Simulation summary

orthorhombic Li5PS4Cl2 (Amm2, no. 38), uniaxially strained by -3% along [010] by DFT-PBEsol → electron band mass 1.21 m0
monoclinic calcium indium iodide (CaIn2I4) (C2/m, no. 12) by DFT (LDA) → shear sound speed (polycrystalline) 1.186 km s⁻¹, Debye characteristic temperature from elastic data 119.6 K
orthorhombic chromium gold silicide (Cr2Au5Si) (Pbam, no. 55) by DFT-r2SCAN (remark: not the ground state) → mass per unit volume 13.88 g/cc, ⟨dNN⟩ 2.694 Å, unit-cell parameter a 5.681 Å, length of lattice vector b 11.27 Å, cell length c 4.175 Å, mean distance d_avg of the 12 nearest atoms from the Cr site 2.893 Å
hexagonal tin telluride (Sn2Te) (P6_3/mmc, no. 194) by PET-OMat-S (machine-learned potential) → mean atomic volume 31.1 Å³/atom
tetragonal manganese aluminum gallium nitride (Mn2AlGaN) (P4/mmm, no. 123), lattice parameters set to Mn2RuGaN values by DFT-HSE06 → theoretical electronic band gap 0.00 eV
Ta5Sn2C3 (R-3m) by DFT-r2SCAN → mean atomic volume 14.7 Å³/atom
monoclinic In3Al5PAs7 (Pm, no. 6) by DFT (LDA) → theoretical smallest direct gap 0.850 eV
YScSi (I4/mmm) by PBEsol+SOC (remark: doubtful: the average over energy may be far from the value at the Fermi level itself, and can even change the other way) → electronic density of states near the Fermi level (within about 0.2 eV) 1.306 states/eV per atom
monoclinic zirconium cobalt silicide (Zr4CoSi4) (C2/m, no. 12) by PET-OMat-S (machine-learned potential) (remark: without LO-TO splitting) → highest Γ-point phonon frequency 399 1/cm
monoclinic indium copper tin antimonide (In2Cu3SnSb3) (Cm, no. 8) by DFT-PBEsol → electronic density of states near the Fermi level (within about 0.2 eV) 0.447 states/eV per atom
tetragonal scandium iron zinc germanide (Sc2FeZn4Ge2) (I4/mmm, no. 139), ferromagnetic by BLYP → total magnetic moment per atom 0.20 μ_B/atom
Co4NiAg3 (R-3m) by DFT-PBEsol → ΔHf 0.42 eV atom⁻¹
tetragonal HfZrCo2Cu2Zn2 (P-4m2, no. 115) by DFT-PBEsol → mass per unit volume 9.726 g/cc, ⟨dNN⟩ 2.611 Å, unit-cell parameter a 4.268 Å, cell length c 6.050 Å, mean distance d_avg of the 8 nearest atoms from the Cu site 2.616 Å
tetragonal TiCu2Al intermetallic (P4/mmm, no. 123) by MACE-MPA-0 (machine-learned potential) → ΔHf -0.21 eV atom⁻¹
AuCd-type MoIr by DFT-r2SCAN → electronic density of states near the Fermi level (within about 0.2 eV) 0.650 states/eV per atom, average band velocity magnitude at EF 5.701 10⁵ m/s
monoclinic potassium titanium vanadium fluoride (K4TiVF10) (C2/m, no. 12) by DFT-PBEsol → mass per unit volume 2.791 g/cc, ⟨dNN⟩ 2.111 Å, unit-cell parameter a 7.172 Å, length of lattice vector b 11.24 Å, cell length c 7.171 Å, β (conventional cell) 113.6 °